crystal	space group	method	volume [Å³/atom]
HfSnO4	P-4m2	revPBE	11.9
Sn3Ge4Si3	Cm	vdW-DF-C09	25.9